Calculated properties

We ran rev-vdW-DF2//r²SCAN+rVV10 on the etch step (*Ge)GeF3 + HF(g) → *GeH + GeF4(g) (HF breaking the last Ge-Ge back bond) on Ge(111) with a monolayer of H (one on each outermost Ge atom) (1.25 nm² surface cell) (remark: r2SCAN+rVV10 missed its lab check on barriers) and found that its barrier height ΔE‡ above the adsorbed pre-reaction complex is 1.99 eV, its ETS (relative to separated reactants) is 1.65 eV and its reverse barrier height measured from the adsorbed product state is 1.16 eV. When Ba replacing Hf paired with interstitial Li (Ba_Hf–Li_i) in m-HfO2 (charge 0, spin 1/2, about C1 symmetry, nucleus: Hf with 7 O at 1.96 to 2.30 Å, 2.3 Å from the atom with the most spin) is calculated with DFT-HSE06 (remark: this charge is never the stable one; the isotropic part lacks core polarization), the ¹⁷⁷Hf A-tensor eigenvalue of smallest magnitude is -15.5 MHz, the hafnium-177 hyperfine interaction tensor eigenvalue with the middle absolute value is -16.5 MHz and the principal component of A(¹⁷⁷Hf) with the largest absolute value is -18.1 MHz. We ran PBEsol on r²SCAN geometries on vacancy-mediated migration of Ta in NbB2 (P6/mmm) (substitutional on the Nb site, paired with V_Nb) (remark: not checked against measurements) and found that its impurity–vacancy binding energy (positive if attractive) is 0.06 eV. When Sn on Zr's site in ZrB2 (P6/mmm) is calculated with RPBE on r²SCAN geometries (remark: not checked against measurements; may not be converged with the cell's size), the defect formation energy of dissolved Sn, chemical potentials fixed by bulk Sn and bulk Zr is 6.41 eV.